Formula & Case & Method & Remark & Result \\
\hline
dissociation of adsorbed RhO(acac) into adsorbed RhO and adsorbed acetylacetonate on the (111) surface of Rh & acac: acetylacetonate & harmonic transition-state theory on rev-vdW-DF2 & this method missed its lab check on barriers; DFT didn't follow the whole path & log10(k$_{f}$/s⁻¹) at 200 °C -0.5; log10(k$_{f}$/s⁻¹) at 300 °C 2.0; log10(k$_{f}$/s⁻¹) at 400 °C 3.7; common logarithm of the rate constant of the back reaction in s⁻¹ per site, at 300 °C and unit coverages 8.4 \\
reaction Al(iPr-amd)Cl* → Al(iPr-amd)* + Cl* on Al/Ni-terminated NiAl(110) & iPr-amd: N,N'-diisopropylacetamidinate & harmonic transition-state theory on rev-vdW-DF2 & this method missed its lab check on barriers & log10(k$_{f}$/s⁻¹) at 200 °C 8.7; log10(k$_{f}$/s⁻¹) at 300 °C 9.4; log10(k$_{f}$/s⁻¹) at 400 °C 9.9; common logarithm of the rate constant of the back reaction in s⁻¹ per site, at 300 °C and unit coverages 12.3 \\
the reaction CHNCH* → HCN* + CH* on Si-terminated CoSi2(111) & - & harmonic transition-state theory on RPBE//rev-vdW-DF2 & - & log10(k$_{f}$/s⁻¹) at 200 °C 0.8; log10(k$_{f}$/s⁻¹) at 300 °C 2.9; log10(k$_{f}$/s⁻¹) at 400 °C 4.4; common logarithm of the rate constant of the back reaction in s⁻¹ per site, at 300 °C and unit coverages 7.6 \\
the reaction CH2C(CH2)OH* → CH2C(CH)OH* + H* on Ni(111) & - & harmonic transition-state theory on r²SCAN+rVV10//rev-vdW-DF2 & the same calculation in rev-vdW-DF2 missed its lab check on barriers & log10(k$_{f}$/s⁻¹) at 200 °C 8.1; log10(k$_{f}$/s⁻¹) at 300 °C 9.0; log10(k$_{f}$/s⁻¹) at 400 °C 9.6; common logarithm of the rate constant of the back reaction in s⁻¹ per site, at 300 °C and unit coverages 7.8 \\
reaction Ru(C6H6)(chd)* → Ru(cyclo[CCHCHCHCHCH])(chd)* + H* on Ru(10-11) & chd: 1,3-cyclohexadiene & harmonic transition-state theory on r²SCAN+rVV10//rev-vdW-DF2 & the same calculation in rev-vdW-DF2 missed its lab check on barriers & log10(k$_{f}$/s⁻¹) at 200 °C 9.6; log10(k$_{f}$/s⁻¹) at 300 °C 10.3; log10(k$_{f}$/s⁻¹) at 400 °C 10.9; common logarithm of the rate constant of the back reaction in s⁻¹ per site, at 300 °C and unit coverages -20.7; log10 of the reactive sticking coefficient at 300 °C 0.0 \\
the reaction Zn(Me-amd)(C2H5)* → Zn(Me-amd)* + C2H5* on Ir(111) & Me-amd: N,N'-dimethylacetamidinate & harmonic transition-state theory on optB88-vdW//rev-vdW-DF2 & the same calculation in rev-vdW-DF2 missed its lab check on barriers; an earlier saddle may be higher & log10(k$_{f}$/s⁻¹) at 200 °C 9.2; log10(k$_{f}$/s⁻¹) at 300 °C 9.8; log10(k$_{f}$/s⁻¹) at 400 °C 10.2; common logarithm of the rate constant of the back reaction in s⁻¹ per site, at 300 °C and unit coverages 5.4; log10 of the reactive sticking coefficient at 300 °C 0.0 \\
CHCHCCHCH* dissociation to CHCHC* + C$_{2}$H$_{2}$* on NiSi$_{2}$(111)-Si & - & harmonic transition-state theory on rev-vdW-DF2 & this method missed its lab check on barriers & log10(k$_{f}$/s⁻¹) at 200 °C -5.3; log10(k$_{f}$/s⁻¹) at 300 °C -2.1; log10(k$_{f}$/s⁻¹) at 400 °C 0.2; common logarithm of the rate constant of the back reaction in s⁻¹ per site, at 300 °C and unit coverages 5.9 \\
dissociation of adsorbed CO$_{2}$ into adsorbed CO and adsorbed O on the Ru/Si-terminated (110) surface of CsCl-type RuSi & - & harmonic transition-state theory on RPBE//rev-vdW-DF2 & - & log10(k$_{f}$/s⁻¹) at 200 °C 2.5; log10(k$_{f}$/s⁻¹) at 300 °C 3.9; log10(k$_{f}$/s⁻¹) at 400 °C 4.9; common logarithm of the rate constant of the back reaction in s⁻¹ per site, at 300 °C and unit coverages 1.1; log10 of the reactive sticking coefficient at 300 °C -10.8 \\
SiOC(CH$_{3}$)(CHC(CH$_{3}$)(O))(a) fragmentation to acac(a) + Si(a) on (111)-oriented copper & acac: acetylacetonate & harmonic transition-state theory on RPBE//rev-vdW-DF2 & - & log10(k$_{f}$/s⁻¹) at 200 °C 1.9; log10(k$_{f}$/s⁻¹) at 300 °C 3.8; log10(k$_{f}$/s⁻¹) at 400 °C 5.1; common logarithm of the rate constant of the back reaction in s⁻¹ per site, at 300 °C and unit coverages 11.8 \\
NH$_{3}$(ads) → NH$_{2}$(ads) + H(ads) on Mo(110) at a Cl precoverage of 5.3 nm⁻² & surface cell area 1.12 nm² & harmonic transition-state theory on rev-vdW-DF2 & this method missed its lab check on clean surfaces' barriers; the layer rearranges into a higher form than its reference, and a lower one may exist & log10(k$_{f}$/s⁻¹) at 200 °C 4.0; log10(k$_{f}$/s⁻¹) at 300 °C 5.5; log10(k$_{f}$/s⁻¹) at 400 °C 6.5; common logarithm of the rate constant of the back reaction in s⁻¹ per site, at 300 °C and unit coverages 0.3 \\
the reaction CH3CH2CH2CH3* → CH3CH2CH2CH2* + H* on Al-terminated γ-TiAl(110) & - & harmonic transition-state theory on RPBE//rev-vdW-DF2 & the reactant is unbound in this method, so this means little & log10(k$_{f}$/s⁻¹) at 200 °C -5.6; log10(k$_{f}$/s⁻¹) at 300 °C -2.6; log10(k$_{f}$/s⁻¹) at 400 °C -0.4 \\
CH$_{2}$CH* dissociation to CH$_{2}$* + CH* on TaSi$_{2}$(10$\bar{1}$2)-Si & - & harmonic transition-state theory on rev-vdW-DF2 & this method missed its lab check on barriers & log10(k$_{f}$/s⁻¹) at 200 °C 5.9; log10(k$_{f}$/s⁻¹) at 300 °C 7.2; log10(k$_{f}$/s⁻¹) at 400 °C 8.0 \\
Si$_{2}$H$_{6}$* + Cl* → SiH$_{3}$SiH$_{2}$* + HCl* on Si-terminated Mo$_{3}$Si(110) & - & harmonic transition-state theory on RPBE//rev-vdW-DF2 & an adsorbate has partly split & log10 k$_{fwd}$ (s⁻¹ per site, unit coverages) at 200 °C 7.7; log10 k$_{fwd}$ (s⁻¹ per site, unit coverages) at 300 °C 8.6; log10 k$_{fwd}$ (s⁻¹ per site, unit coverages) at 400 °C 9.2; common logarithm of the rate constant of the back reaction in s⁻¹ per site, at 300 °C and unit coverages 11.2 \\
the reaction MoO(H2O)N* → MoON* + H2O* on Mo/N-terminated β-Mo2N(001) & - & harmonic transition-state theory on RPBE//rev-vdW-DF2 & - & log10(k$_{f}$/s⁻¹) at 200 °C 7.7; log10(k$_{f}$/s⁻¹) at 300 °C 8.6; log10(k$_{f}$/s⁻¹) at 400 °C 9.3; common logarithm of the rate constant of the back reaction in s⁻¹ per site, at 300 °C and unit coverages 10.6 \\
CH$_{2}$OH* dissociation into CH$_{2}$* and OH* on the Co/Si-terminated CoSi(100) surface & - & harmonic transition-state theory on optB88-vdW//rev-vdW-DF2 & the same calculation in rev-vdW-DF2 missed its lab check on barriers & log10(k$_{f}$/s⁻¹) at 200 °C 12.3; log10(k$_{f}$/s⁻¹) at 300 °C 12.5; log10(k$_{f}$/s⁻¹) at 400 °C 12.6; common logarithm of the rate constant of the back reaction in s⁻¹ per site, at 300 °C and unit coverages 3.1 \\
surface decomposition of CH$_{3}$CHCH$_{2}$* to CH$_{3}$CHCH* + H* on the Al termination of RuAl(100) & - & harmonic transition-state theory on rev-vdW-DF2 & this method missed its lab check on barriers & log10(k$_{f}$/s⁻¹) at 200 °C 1.8; log10(k$_{f}$/s⁻¹) at 300 °C 3.7; log10(k$_{f}$/s⁻¹) at 400 °C 5.1; common logarithm of the rate constant of the back reaction in s⁻¹ per site, at 300 °C and unit coverages 5.9; log10 of the reactive sticking coefficient at 300 °C -6.1 \\